1. SnGeSi₂O₈ in Pm, Bi substitutional on Sn, 1 in 4: DFT-LDA (remark: doubtful: the moment doesn't fit the electron count, so bands are partly filled on this k-mesh) theoretical widest gap near the Fermi level 1.379 eV, theoretical gap between filled and empty levels 0.000 eV
2. Hf4SSe7 in P1, Te substituting for Se (site 5 of 7), 1 in 14: PBE0@PBE theoretical widest gap near the Fermi level 1.550 eV, theoretical gap between filled and empty levels 1.550 eV
3. wurtzite ZnS in P63mc, Br substituting for S, 1 in 18: PBEsol+D3(BJ) theoretical widest gap near the Fermi level 2.083 eV, theoretical gap between filled and empty levels 0.000 eV [experiment: undoped ZnS (2H, P63mc): band gap 3.91 eV (2 K, gap at Gamma)]
4. gamma-lithium aluminum oxide: r2SCAN meta-GGA theoretical widest gap near the Fermi level 5.416 eV, theoretical gap between filled and empty levels 5.416 eV
5. ordered W₀.₅Mo₀.₅O₃ in Pm, vanadium substitutional on W, 1 in 4: rev-vdW-DF2 theoretical widest gap near the Fermi level 0.987 eV, theoretical gap between filled and empty levels 0.000 eV
6. Ga5AlN6 in P3m1, Si substituting for Ga (site 2 of 5), 6.67% Si: GGA-PBE theoretical widest gap near the Fermi level 1.944 eV, theoretical gap between filled and empty levels 0.000 eV
7. manganese(II) sulfide (MnS) in R3̄m, Se substitutional on S, 1 in 14: r2SCAN meta-GGA theoretical widest gap near the Fermi level 1.396 eV, theoretical gap between filled and empty levels 1.396 eV
8. ordered MgS₀.₅Te₀.₅ in P3m1, neutral vacancy on the Mg sublattice (next to 1 S and 3 Te), 36-atom cell: r2SCAN meta-GGA (remark: doubtful) theoretical widest gap near the Fermi level 2.030 eV